Au3N20O56Sb (No. 2), (101) surface | r²SCAN+rVV10 | E_surf 0.20 J/m²
Mg2Pd5Te (No. 55), (010) surface | DFT (r2SCAN) | E_surf 0.86 J/m²
defect chalcopyrite Ga2HgS4 (No. 82), (103) surface | r²SCAN+rVV10 | E_surf 0.69 J/m²
fluorite-type CoSi2, (111) surface, spin polarisation off | DFT (r2SCAN) | E_surf 1.68 J/m²
chalcopyrite AuInSe2, (100) surface | DFT (r2SCAN) (remark: perhaps lowered by a distortion) | E_surf 0.13 J/m²
Hf3N4Na (No. 194), (0001) surface | DFT (r2SCAN) | E_surf 0.94 J/m²
Tb5NiPb3 (P63/mcm), (21-30) surface, no spin | DFT (r2SCAN) | E_surf 1.10 J/m²
Ir2Tc (No. 63), (001) surface | DFT (r2SCAN) | E_surf 2.83 J/m²
AgCuHgSe4Sn (No. 82), (001) surface | r²SCAN+rVV10 | E_surf 0.51 J/m²
Ga3Sb(NO2)4(NO3)16 (I-4), (101) surface | r²SCAN+rVV10 (remark: may be polar) | E_surf 0.28 J/m²
SiTiY (No. 129), (001) surface | r²SCAN+rVV10 | E_surf 0.98 J/m²
F32Hg7MgRb16 (No. 47), (001) surface | DFT (r2SCAN) | E_surf 0.21 J/m²